Computed values

According to ωB97M-V//r²SCAN+rVV10, the reaction [C5H7O2]* + Mo(cht)(CO)3 → [C5H7O2]Mo(cht)(CO)2* + CO (Mo(cht)(CO)3 = tricarbonyl(cycloheptatriene)molybdenum) at a full inhibitor layer of acetylacetone (enol) (bound by Hacac + NH2* → C5H7O2* + NH3; 3.4 per nm²), less one molecule per cell, on non-crystalline Si$_3$N$_4$ with 4.3 surface NH$_2$ and 4.3 surface NH per square nanometer (supercell area of 1.16 nm²) (remark: not checked against measurements; its edge-sharing tetrahedra may be unusually reactive; one patch of a glass that a learned potential made; the slab has a lower form) has an E(adsorbed products) − E(separated reactants) of 0.18 eV and an energy of the separated products relative to the separated reactants of 0.35 eV. According to HSE06-D3(BJ)//r²SCAN+rVV10, the reaction SiH2CH3* + H* → SiH2* + CH4(g) (elimination from an adsorbed fragment; the group's CH3 leaves with the other site's H) at two neighbouring atoms of a step's edge (Si-SiH2CH3 and Si-H) on otherwise H-covered Si(001)-2×1 with unrebonded SB steps (4.73 nm² cell) (remark: not checked against measurements; the path's product lies well above the lowest) has an overall reaction energy, products separated of 2.20 eV, a pre-desorption reaction energy (to adsorbed products) of 2.07 eV and an energy needed to release the adsorbed product into the gas phase of 0.13 eV. According to r²SCAN+rVV10//rev-vdW-DF2, the reaction Me-amd* + H2O2* → HMe-amd* + OOH* on Ir(111) (HMe-amd: N,N'-dimethylacetamidine, Me-amd: N,N'-dimethylacetamidinate) (remark: not checked against measurements) has a surface reaction energy ΔE, each adsorbate in its own cell of 0.11 eV. According to RPBE//rev-vdW-DF2, Ti(CH$_3$)Cl* dissociation to TiCl* + CH$_3$* on Si-terminated TiSi$_2$ (C54) (111) (remark: this method puts whole depositions too far uphill) has a surface reaction energy ΔE, each adsorbate in its own cell of -0.45 eV. According to r²SCAN+rVV10//rev-vdW-DF2, the reaction Co(tmeda)* → Co(CH3N(CH2)CH2CH2N(CH3)CH3)* + H* on Si-terminated CoSi2(111) (tmeda: tetramethylethylenediamine) (remark: this method puts whole depositions too far uphill) has a surface reaction energy ΔE, each adsorbate in its own cell of -0.01 eV. According to rev-vdW-DF2, the reaction CHOH* → CH* + OH* on Rh(211) (remark: not checked against measurements) has a surface reaction energy ΔE, each adsorbate in its own cell of -0.80 eV. At the RPBE//rev-vdW-DF2 level, Mo(CH$_2$CHCH$_2$)(CH$_2$CHCH)* dissociation into Mo(CH$_2$CHCH$_2$)* and CH$_2$CHCH* on Mo(110) (remark: this method puts whole depositions too far uphill) shows a surface reaction energy ΔE, each adsorbate in its own cell of 0.09 eV. At the r²SCAN+rVV10 level, the reaction [CH3O3S]* + Ru(tmm)(CO)3 → [CH3O3S]Ru(tmm)(CO)2* + CO (Ru(tmm)(CO)3 = tricarbonyl(trimethylenemethane)ruthenium) at a full inhibitor layer of methanesulfonic acid (bound by MeSO3H + OH* → CH3SO3* + H2O; 3.4 per nm²), less one molecule per cell, on amorphous SiO$_2$ with 4.1 OH/nm² (supercell area of 1.45 nm²) (remark: not checked against measurements; one patch of a glass that a learned potential made; the slab has a lower form) shows an E(adsorbed products) − E(separated reactants) of 0.87 eV and an energy of the separated products relative to the separated reactants of 1.15 eV. At the RPBE//rev-vdW-DF2 level, the reaction RuF5* + AlCl2* → RuF4* + AlCl2F* on Al-terminated RuAl(100) (remark: this method puts whole depositions too far uphill) shows a surface reaction energy ΔE, each adsorbate in its own cell of -2.48 eV. At the ωB97M-V//r²SCAN+rVV10 level, the reaction O-H* + O-Co(C5H5)* → (O)2Co* + CpH (later ligand exchange; following O-H* + CoCp2 → O-Co(C5H5)* + CpH; the grafted Co is bonded to one O and two OH of the surface) on hydroxyl-terminated α-Al$_2$O$_3$(0001), 15.3 bridging OH per nm² (surface supercell of 1.37 nm²) (remark: not checked against measurements; its electronic state is in doubt; the initial surface has a lower form; the reference surface isn't in its lowest form; the surface rearranged as it relaxed) shows an overall reaction energy, products separated of 2.17 eV, a reaction energy to separated products at the most favorable site found of 1.57 eV and a pre-desorption reaction energy (to adsorbed products) of 0.87 eV. According to r²SCAN on r²SCAN+rVV10 geometries, the reaction P-O + HF → P-F + H-O of one molecule with one P-O bond in Si$_{32}$P$_4$O$_{74}$ supercell representing PSG with Si/P = 8 (mean value for 3 representative bonds) (remark: the same calculation in r2SCAN+rVV10 missed its lab check on reaction energies; the glass is a bond-switching model) has an energy change on reaction, starting from the free gas and the gas-free glass (negative when favoured) of -0.01 eV. At the RPBE//rev-vdW-DF2 level, NHN* → NH* + N* on Cu(111) (remark: not checked against measurements) shows a surface reaction energy ΔE, each adsorbate in its own cell of 0.30 eV. According to r²SCAN+rVV10//rev-vdW-DF2, the reaction CHC* → CH* + C* on N-terminated ε-TaN(10-11) (remark: not checked against measurements) has a surface reaction energy ΔE, each adsorbate in its own cell of 0.08 eV. According to rev-vdW-DF2, the reaction Ti(CH3CH(CH3)O)2(NH)* → Ti(CH3CH(CH3)O)2N* + H* on N/Ti-terminated TiN(100) (remark: this method puts whole depositions too far uphill) has a surface reaction energy ΔE, each adsorbate in its own cell of 0.73 eV. At the optB88-vdW//rev-vdW-DF2 level, the surface reaction CCHCH$_2$CH(O)CHC(ads) + O(ads) → CCHCH(O)CH$_2$CC(ads) + OH(ads) on W(110) (remark: not checked against measurements) shows a surface reaction energy ΔE, each adsorbate in its own cell of 0.40 eV. According to HSE06-D3(BJ)//r²SCAN+rVV10, the reaction [C2H5O]* + HfCl4 → Cl* + [C2H5O]HfCl3 at a full inhibitor layer of ethanol (bound by EtOH + OH* → C2H5O* + H2O; 5.6 per nm²) on Cu$_2$O(100) with 5.6×10¹⁴ cm⁻² bridging OH (copper native oxide model) (supercell area of 1.43 nm²) (remark: not checked against measurements; other bonds change too; the separated products may be too high) has an energy of the separated products relative to the separated reactants of -0.68 eV.